Calculated properties

When the aqueous cleavage of the Si-N bond of Si(NHSiH3)2(NH2)-NHSiH3 (a cluster model of silicon nitride) by water (helped by H3PO4) (3 further explicit waters, etchant at 1 mol/L, associative path) is calculated with ωB97M-V/SMD//B3LYP-D4 (remark: this method missed its lab check; probably overstates the barrier, as another protonated group would leave first; another path, with a much lower barrier, may be taken instead; ωB97M-V's Si-N barriers are far below those from measured etch rates), the gas-phase electronic term ΔE‡_gas of the Gibbs energy of activation at 25 °C is 88.4 kJ mol⁻¹, the continuum solvation contribution to ΔG‡ at 25 °C is -32.1 kJ mol⁻¹, the ΔZPVE term in ΔG‡ (25 °C) is -4.3 kJ mol⁻¹, the thermal enthalpy term in the activation free energy at 25 °C is -0.5 kJ mol⁻¹ and the entropy term (-TΔS) of the free energy barrier at 25 °C is 0.5 kJ mol⁻¹.

We ran ωB97M-V/SMD//B3LYP-D4 on the aqueous cleavage of the Si-Si bond of SiH(SiH3)(OH)-SiH3 (a cluster model of silicon) by water (helped by H3PO4) (3 further explicit waters, etchant at 1 mol/L, associative path) (remark: this method missed its lab check) and found that its gas-phase electronic term ΔE‡_gas of the Gibbs energy of activation at 25 °C is 24.8 kJ mol⁻¹, its continuum solvation contribution to ΔG‡ at 25 °C is 24.4 kJ mol⁻¹, its ΔZPVE term in ΔG‡ (25 °C) is -0.5 kJ mol⁻¹, its thermal enthalpy term in the activation free energy at 25 °C is -2.4 kJ mol⁻¹ and its entropy term (-TΔS) of the free energy barrier at 25 °C is 59.4 kJ mol⁻¹.

We ran ωB97M-V/SMD//B3LYP-D4 on Si–O bond cleavage in Si(OSiH$_3$)$_3$-OH (a cluster model of SiO$_2$) by H$_3$PO$_4$ in aqueous solution (1 M etchant, 3 more waters treated explicitly, associative channel) (remark: this method missed its lab check) and found that its gas-phase electronic term ΔE‡_gas of the Gibbs energy of activation at 25 °C is -69.9 kJ mol⁻¹, its continuum solvation contribution to ΔG‡ at 25 °C is 61.5 kJ mol⁻¹, its ΔZPVE term in ΔG‡ (25 °C) is 8.4 kJ mol⁻¹, its thermal enthalpy term in the activation free energy at 25 °C is -7.7 kJ mol⁻¹ and its entropy term (-TΔS) of the free energy barrier at 25 °C is 77.0 kJ mol⁻¹.

We ran ωB97M-V/SMD//B3LYP-D4 on the aqueous oxidation of the Ge-Ge bond of GeH2(GeH3)-GeH3 (a cluster model of germanium) by H2O2 with NH3 (one-step oxidation mechanism, with 3 additional explicit waters, etchant as a preformed complex at 1 M) (remark: this method missed its lab check; probably too high, as this functional overestimates saddles with a long O-O bond; ωB97M-V's barriers for Ge and SiGe are far above those from measured etch rates) and found that its gas-phase electronic term ΔE‡_gas of the Gibbs energy of activation at 25 °C is 89.9 kJ mol⁻¹, its continuum solvation contribution to ΔG‡ at 25 °C is -1.3 kJ mol⁻¹, its ΔZPVE term in ΔG‡ (25 °C) is 4.6 kJ mol⁻¹, its thermal enthalpy term in the activation free energy at 25 °C is 0.5 kJ mol⁻¹ and its entropy term (-TΔS) of the free energy barrier at 25 °C is 54.4 kJ mol⁻¹.

When hydrolytic Si–N scission mediated by aqueous H$_2$SO$_4$ in a Si(OH)$_3$-NHSiH$_3$ cluster representing silicon nitride (3 extra explicit H2O, [preassociated etchant] = 1 M, associative mechanism) is calculated with ωB97M-V/SMD//B3LYP-D4 (remark: this method missed its lab check; ωB97M-V's Si-N barriers are far below those from measured etch rates), the gas-phase electronic term ΔE‡_gas of the Gibbs energy of activation at 25 °C is -123.2 kJ mol⁻¹, the continuum solvation contribution to ΔG‡ at 25 °C is 84.8 kJ mol⁻¹, the ΔZPVE term in ΔG‡ (25 °C) is 8.9 kJ mol⁻¹, the thermal enthalpy term in the activation free energy at 25 °C is -3.3 kJ mol⁻¹ and the entropy term (-TΔS) of the free energy barrier at 25 °C is 61.0 kJ mol⁻¹.

We ran ωB97M-V/SMD//B3LYP-D4 on the Si–Si bond-breaking reaction between OH⁻ and SiH(GeH$_3$)$_2$-SiH$_3$, a cluster model for SiGe, in water (1 M etchant, 3 more waters treated explicitly, associative channel) (remark: this method missed its lab check) and found that its gas-phase electronic term ΔE‡_gas of the Gibbs energy of activation at 25 °C is -79.4 kJ mol⁻¹, its continuum solvation contribution to ΔG‡ at 25 °C is 79.4 kJ mol⁻¹, its ΔZPVE term in ΔG‡ (25 °C) is 10.0 kJ mol⁻¹, its thermal enthalpy term in the activation free energy at 25 °C is 0.2 kJ mol⁻¹ and its entropy term (-TΔS) of the free energy barrier at 25 °C is 52.2 kJ mol⁻¹.

We ran ωB97M-V/SMD//B3LYP-D4 on the oxidation of the Si-Si bond in the silicon cluster model SiH$_2$(OH)-SiH$_2$F by H$_2$O$_2$ in aqueous solution (reactants plus 3 explicit H2O, etchant conc. 1 M, multistep oxidative route) (remark: this method missed its lab check) and found that its gas-phase electronic term ΔE‡_gas of the Gibbs energy of activation at 25 °C is -16.5 kJ mol⁻¹, its continuum solvation contribution to ΔG‡ at 25 °C is 28.5 kJ mol⁻¹, its ΔZPVE term in ΔG‡ (25 °C) is 1.5 kJ mol⁻¹, its thermal enthalpy term in the activation free energy at 25 °C is -3.2 kJ mol⁻¹ and its entropy term (-TΔS) of the free energy barrier at 25 °C is 57.7 kJ mol⁻¹.

We ran ωB97M-V/SMD//B3LYP-D4 on the aqueous cleavage of the Si-F bond of Si(OH)3-F by water (helped by F⁻) (1 M etchant, 3 more waters treated explicitly, associative channel) (remark: this method missed its lab check) and found that its gas-phase electronic term ΔE‡_gas of the Gibbs energy of activation at 25 °C is -60.7 kJ mol⁻¹, its continuum solvation contribution to ΔG‡ at 25 °C is 49.5 kJ mol⁻¹, its ΔZPVE term in ΔG‡ (25 °C) is 7.1 kJ mol⁻¹, its thermal enthalpy term in the activation free energy at 25 °C is -5.8 kJ mol⁻¹ and its entropy term (-TΔS) of the free energy barrier at 25 °C is 64.8 kJ mol⁻¹.

We ran ωB97M-V/SMD//B3LYP-D4 on the aqueous cleavage of the Si-O bond of Si(OSi(OH)3)2F-OSi(OH)3 (a cluster model of SiO2) by water (helped by H3PO4) (1 M etchant, 3 more waters treated explicitly, associative channel) (remark: this method missed its lab check) and found that its gas-phase electronic term ΔE‡_gas of the Gibbs energy of activation at 25 °C is -57.2 kJ mol⁻¹, its continuum solvation contribution to ΔG‡ at 25 °C is 36.2 kJ mol⁻¹, its ΔZPVE term in ΔG‡ (25 °C) is 18.1 kJ mol⁻¹, its thermal enthalpy term in the activation free energy at 25 °C is -7.5 kJ mol⁻¹ and its entropy term (-TΔS) of the free energy barrier at 25 °C is 77.1 kJ mol⁻¹.

We ran ωB97M-V/SMD//B3LYP-D4 on the aqueous cleavage of the Ge-Sn bond of Ge(OH)3-SnH3 (a cluster model of GeSn) by water (3 further explicit waters, in pure water, associative path) (remark: this method missed its lab check) and found that its gas-phase electronic term ΔE‡_gas of the Gibbs energy of activation at 25 °C is 114.4 kJ mol⁻¹, its continuum solvation contribution to ΔG‡ at 25 °C is -14.4 kJ mol⁻¹, its ΔZPVE term in ΔG‡ (25 °C) is -8.7 kJ mol⁻¹, its thermal enthalpy term in the activation free energy at 25 °C is -2.0 kJ mol⁻¹ and its entropy term (-TΔS) of the free energy barrier at 25 °C is 47.6 kJ mol⁻¹.

We ran ωB97M-V/SMD//B3LYP-D4 on the aqueous cleavage of the Si-O bond of Si(OH)-O at a bridgehead of the cage Si(OSiH2O)3SiH (a cluster model of SiO2) by HF2⁻ (1 M etchant, 3 more waters treated explicitly, associative channel) (remark: this method missed its lab check) and found that its gas-phase electronic term ΔE‡_gas of the Gibbs energy of activation at 25 °C is -106.3 kJ mol⁻¹, its continuum solvation contribution to ΔG‡ at 25 °C is 77.0 kJ mol⁻¹, its ΔZPVE term in ΔG‡ (25 °C) is 11.4 kJ mol⁻¹, its thermal enthalpy term in the activation free energy at 25 °C is -0.7 kJ mol⁻¹ and its entropy term (-TΔS) of the free energy barrier at 25 °C is 59.7 kJ mol⁻¹.

We ran ωB97M-V/SMD//B3LYP-D4 on H$_3$PO$_4$-mediated Si–N bond cleavage in the Si(NH$_2$)$_3$-N(SiH$_3$)$_2$ cluster model of SiN_x in water (1 M etchant, 3 more waters treated explicitly, associative channel) (remark: this method missed its lab check; probably overstates the barrier, as another protonated group would leave first; ωB97M-V's Si-N barriers are far below those from measured etch rates) and found that its gas-phase electronic term ΔE‡_gas of the Gibbs energy of activation at 25 °C is 151.0 kJ mol⁻¹, its continuum solvation contribution to ΔG‡ at 25 °C is -70.5 kJ mol⁻¹, its ΔZPVE term in ΔG‡ (25 °C) is -12.3 kJ mol⁻¹, its thermal enthalpy term in the activation free energy at 25 °C is -4.1 kJ mol⁻¹ and its entropy term (-TΔS) of the free energy barrier at 25 °C is 9.1 kJ mol⁻¹.

When the aqueous reaction in which the HO$_2$⁻ anion oxidizes the silicon–germanium bond of the SiGe model cluster SiH(GeH$_3$)$_2$-GeH$_3$ (reactants plus 3 explicit H2O, etchant conc. 1 M, multistep oxidative route) is calculated with ωB97M-V/SMD//B3LYP-D4 (remark: this method missed its lab check; ωB97M-V's barriers for Ge and SiGe are far above those from measured etch rates), the gas-phase electronic term ΔE‡_gas of the Gibbs energy of activation at 25 °C is -71.4 kJ mol⁻¹, the continuum solvation contribution to ΔG‡ at 25 °C is 83.4 kJ mol⁻¹, the ΔZPVE term in ΔG‡ (25 °C) is 1.1 kJ mol⁻¹, the thermal enthalpy term in the activation free energy at 25 °C is 2.9 kJ mol⁻¹ and the entropy term (-TΔS) of the free energy barrier at 25 °C is 47.2 kJ mol⁻¹.

We ran ωB97M-V/SMD//B3LYP-D4 on the aqueous oxidation of the Si-Ge bond of Si(GeH3)2(OH)-GeH3 (a cluster model of SiGe) by peracetic acid (3 further explicit waters, etchant at 1 mol/L, multistep oxidation) (remark: this method missed its lab check; ωB97M-V's barriers for Ge and SiGe are far above those from measured etch rates) and found that its gas-phase electronic term ΔE‡_gas of the Gibbs energy of activation at 25 °C is 18.9 kJ mol⁻¹, its continuum solvation contribution to ΔG‡ at 25 °C is 4.5 kJ mol⁻¹, its ΔZPVE term in ΔG‡ (25 °C) is 3.9 kJ mol⁻¹, its thermal enthalpy term in the activation free energy at 25 °C is -2.5 kJ mol⁻¹ and its entropy term (-TΔS) of the free energy barrier at 25 °C is 63.1 kJ mol⁻¹.

We ran ωB97M-V/SMD//B3LYP-D4 on the aqueous cleavage of the Si-N bond of Si(NH2)3-NH2 (a cluster model of silicon nitride) by water (helped by NH4⁺) (1 M etchant, 3 more waters treated explicitly, associative channel) (remark: this method missed its lab check; ωB97M-V's Si-N barriers are far below those from measured etch rates) and found that its gas-phase electronic term ΔE‡_gas of the Gibbs energy of activation at 25 °C is -40.6 kJ mol⁻¹, its continuum solvation contribution to ΔG‡ at 25 °C is 15.2 kJ mol⁻¹, its ΔZPVE term in ΔG‡ (25 °C) is 13.0 kJ mol⁻¹, its thermal enthalpy term in the activation free energy at 25 °C is -3.1 kJ mol⁻¹ and its entropy term (-TΔS) of the free energy barrier at 25 °C is 56.8 kJ mol⁻¹.

When neutral Si–N hydrolysis of SiF$_3$-N(SiH$_3$)$_2$ (Si3N4 cluster model) in water (associative pathway in pure water, 3 extra explicit H2O) is calculated with ωB97M-V/SMD//B3LYP-D4 (remark: this method missed its lab check; ωB97M-V's Si-N barriers are far below those from measured etch rates), the gas-phase electronic term ΔE‡_gas of the Gibbs energy of activation at 25 °C is -1.2 kJ mol⁻¹, the continuum solvation contribution to ΔG‡ at 25 °C is -23.7 kJ mol⁻¹, the ΔZPVE term in ΔG‡ (25 °C) is 3.7 kJ mol⁻¹, the thermal enthalpy term in the activation free energy at 25 °C is -4.1 kJ mol⁻¹ and the entropy term (-TΔS) of the free energy barrier at 25 °C is 56.4 kJ mol⁻¹.